First-principles data

Task: estimate the B3LYP-D4/C-PCM with no outer waters result for aqueous [Ru(C4H4NO2)(H2O)5]²⁺ (octahedral, doublet, ligand bound by 1 amide N; ligand, in any protonation state: succinimidate).
Answer: bond length from Ru to the ligand's amide N 2.071 Å, shortest ruthenium–water bond length 2.029 Å and longest Ru–O(aqua) distance 2.135 Å